Simulation summary

Calculations on Hg5S4Te in P3m1 with PBEsol yield a formation energy per atom of -0.16 eV/atom. Calculations on SiSTe in R-3m (+1.5% (0001) biaxial strain, out-of-plane dimension fixed) with HSE06+D3(BJ) (remark: without LO-TO splitting) yield a top zone-centre optical mode of 440 cm-1.